First-principles data

HSE06-D3(BJ)//r²SCAN+rVV10 predicts that the reaction O-H* + Ru(EtCp)2 → O-Ru(EtCp)* + EtCpH (Ru(EtCp)2 = bis(ethylcyclopentadienyl)ruthenium) at a full inhibitor layer of butylphosphonic acid (bound by BuPO3H2 + OH* → PC4H10O3* + H2O; 4.5 per nm²) on hydroxylated m-ZrO2(-111) with 4.5 bridging OH/nm² (supercell area of 1.33 nm²) (remark: not checked against measurements; from a constrained structure, not a true saddle; the reference layer relaxed to a lower form) has a saddle-point energy relative to the isolated reactants of 9.53 eV, a barrier height measured from the adsorbed state of 10.31 eV and a ΔE‡ shift of the TS level by the inhibitor (inhibited − uninhibited, best site on each) of 8.74 eV. optB88-vdW//r²SCAN+rVV10 gives the reaction O-[C8H11O2Si]* + HfCl4 → O-HfCl3* + [C8H11O2Si]Cl at a full inhibitor layer of trimethoxy(phenyl)silane (bound by SiPh(OMe)3 + H* → SiC8H11O2* + CH4O; 2.1 per nm²), less one molecule per cell, on amorphous SiO2 with 4.1 OH/nm² (supercell area of 1.45 nm²) (remark: not checked against measurements; one patch of a glass that a learned potential made; the reference layer relaxed to a lower form; the slab has a lower form) a saddle-point energy relative to the isolated reactants of 0.85 eV, a barrier height measured from the adsorbed state of 2.31 eV, a ΔE_rxn (separated reactants → adsorbed products) of -0.07 eV and a ΔE_rxn (separated reactants → separated products) of 1.33 eV. rev-vdW-DF2//r²SCAN+rVV10 gives the reaction [C2H3O2]* + AlMe2(OiPr) → Me* + [C2H3O2]AlMe(OiPr)* (AlMe2(OiPr) = isopropoxodimethylaluminium) at a full inhibitor layer of acetic acid (bound by AcOH + OH* → C2H3O2* + H2O; 5.4 per nm²), less one molecule per cell, on amorphous Al2O3 with 7.2 OH/nm² (supercell area of 1.11 nm²) (remark: not checked against measurements; an unconfirmed saddle; one patch of a glass that a learned potential made; the reference layer relaxed to a lower form; the slab has a lower form) a saddle-point energy relative to the isolated reactants of 0.56 eV and a barrier height measured from the adsorbed state of 1.95 eV. RPBE//r²SCAN+rVV10 gives the reaction ethanedithiol → C2H5S2* + H* (by S-H scission, on the surface's metal atoms; ethanedithiol = 1,2-ethanedithiol) on clean TiN(100) (supercell area of 1.16 nm²) (remark: r2SCAN+rVV10 missed its lab check on barriers; a structure isn't fully relaxed) a saddle-point energy relative to the isolated reactants of 0.76 eV. optB88-vdW//r²SCAN+rVV10 predicts that the reaction [C4H9O3P]H* + HfCp(NMe2)3 → [C4H9O3P]Hf(C5H5)(NMe2)2* + HNMe2 (HfCp(NMe2)3 = (cyclopentadienyl)tris(dimethylamido)hafnium) at a full inhibitor layer of butylphosphonic acid (bound by BuPO3H2 → PC4H10O3* + ½ H2; 5.4 per nm²), less one molecule per cell, on bare Cu(111) (1.48 nm² cell) (remark: not checked against measurements; from a constrained structure, not a true saddle; the reference layer relaxed to a lower form) has a saddle-point energy relative to the isolated reactants of 1.08 eV and a barrier height measured from the adsorbed state of 1.84 eV. r²SCAN+rVV10 predicts that the reaction [C3H7O]* + HfCp(NMe2)3 → NMe2* + [C3H7O]Hf(C5H5)(NMe2)2 (HfCp(NMe2)3 = (cyclopentadienyl)tris(dimethylamido)hafnium) at a full inhibitor layer of isopropanol (bound by iPrOH + OH* → C3H7O* + H2O; 5.0 per nm²) on amorphous HfO2 with 6.7 OH/nm² (supercell area of 1.19 nm²) (remark: not checked against measurements; from a constrained structure, not a true saddle; one patch of a glass that a learned potential made) has a saddle-point energy relative to the isolated reactants of 4.13 eV and a barrier height measured from the adsorbed state of 4.90 eV. optB88-vdW//r²SCAN+rVV10 gives the reaction Hf(NMe2)4 → C8H23HfN4* + H* (by C-H scission; Hf(NMe2)4 = tetrakis(dimethylamido)hafnium) at a full inhibitor layer of iodoethane (bound by EtI → C2H4* + I* + ½ H2; 2.5 per nm²) on clean (0001) facet of Ru (supercell area of 1.57 nm²) (remark: not checked against measurements) a saddle-point energy relative to the isolated reactants of -0.22 eV, a barrier height measured from the adsorbed state of 0.85 eV, a ΔE‡ shift of the TS level by the inhibitor (inhibited − uninhibited, best site on each) of 2.51 eV and a ΔE_rxn (separated reactants → adsorbed products) of -0.43 eV. HSE06-D3(BJ)//r²SCAN+rVV10 predicts that the reaction MoCl5 → MoCl4* + Cl* at a full inhibitor layer of butylphosphonic acid (bound by BuPO3H2 + OH* → PC4H10O3* + H2O; 3.4 per nm²) on amorphous TiO2 with 4.1 OH/nm² (supercell area of 1.46 nm²) (remark: not checked against measurements; a higher saddle may lie on the way; an unconfirmed saddle; one patch of a glass that a learned potential made) has a saddle-point energy relative to the isolated reactants of 0.46 eV, a barrier height measured from the adsorbed state of 1.37 eV and a ΔE‡ shift of the TS level by the inhibitor (inhibited − uninhibited, best site on each) of 2.03 eV. r²SCAN+rVV10 predicts that the reaction HfCp(NMe2)3 → C11H22HfN3* + H* (by C-H scission; HfCp(NMe2)3 = (cyclopentadienyl)tris(dimethylamido)hafnium) at a full inhibitor layer of trimethoxy(propyl)silane (bound by Si(nPr)(OMe)3 → SiC5H13O2* + CH2O* + ½ H2; 2.0 per nm²), less one molecule per cell, on clean (110) facet of W (supercell area of 1.48 nm²) (remark: not checked against measurements; the reference layer relaxed to a lower form) has a saddle-point energy relative to the isolated reactants of -1.29 eV, a barrier height measured from the adsorbed state of 0.56 eV, a ΔE‡ shift of the TS level by the inhibitor (inhibited − uninhibited, best site on each) of 1.93 eV and a ΔE_rxn (separated reactants → adsorbed products) of -2.45 eV. optB88-vdW//r²SCAN+rVV10 gives the reaction Ru(tmm)(CO)3 → Ru(tmm)(CO)2* + CO* (Ru(tmm)(CO)3 = tricarbonyl(trimethylenemethane)ruthenium) at a full inhibitor layer of aniline (bound by aniline → C6H6N* + ½ H2; 2.6 per nm²), less one molecule per cell, on clean (110) facet of Mo (supercell area of 1.54 nm²) (remark: not checked against measurements; from a constrained structure, not a true saddle) a saddle-point energy relative to the isolated reactants of -3.00 eV, a barrier height measured from the adsorbed state of 1.55 eV and a ΔE‡ shift of the TS level by the inhibitor (inhibited − uninhibited, best site on each) of 1.50 eV. optB88-vdW//r²SCAN+rVV10 gives the reaction MoCl5 → MoCl4* + Cl* at a full inhibitor layer of (dimethylamino)trimethylsilane (bound by SiMe3(NMe2) + H* → SiC3H9* + C2H7N; 2.5 per nm²) on OH-terminated disordered RuO2 layer on Ru(0001) at 3.8 OH/nm², modelling native ruthenium oxide (supercell area of 1.57 nm²) (remark: not checked against measurements; its electronic state is in doubt; one patch of a glass that a learned potential made; the top may be a constrained point on the way into the layer) a saddle-point energy relative to the isolated reactants of 0.27 eV, a barrier height measured from the adsorbed state of 1.09 eV and a ΔE‡ shift of the TS level by the inhibitor (inhibited − uninhibited, best site on each) of 2.26 eV. PBE0-D3(BJ) on r²SCAN+rVV10 geometries gives the reaction Sc-O + H2O → Sc-OH + H-O of one molecule with one Sc-O bond in amorphous Sc2O3 (at one 2.11 Å bond picked for a low transition state and for a low product, with the attacked Sc bonded to 6 O, and the leaving O to 4 Sc at angles of 101°, 104° and 113° to the bond) (remark: barely checked against measurements; a learned potential made the glass; probably about 0.2 eV too low, to judge by coupled cluster on molecules; the search is unsure in glasses with a metal; the attacked bond doesn't fully break) an energy of the transition state with respect to the separated reactants (free molecule and glass) of -0.05 eV and an activation barrier ΔE‡ referenced to the molecule's most stable precursor state at the bond of 0.65 eV.